Calculated properties

| Formula | System | Method | Wiberg bond order between the central Ga and the leaving As | Intrinsic atomic orbital (IAO) charge on the Ga center [e] | q$_{IAO}$(leaving As) [e] | Wiberg bond order of the new Ga–F bond |
|---|---|---|---|---|---|---|
| Int2 (Ga(OH)$_2$(H$_2$O)-AsH$_2$ + HF, Ga–As cleavage, GaAs cluster model, aq.) | 4 further explicit waters, etchant at 1 mol/L, a path on which the metal first binds the new group; at this point: with the bond whole and a new group other than water on the metal | ωB97M-V/SMD//B3LYP-D4 | 0.43 | 1.27 | 0.29 | 0.55 |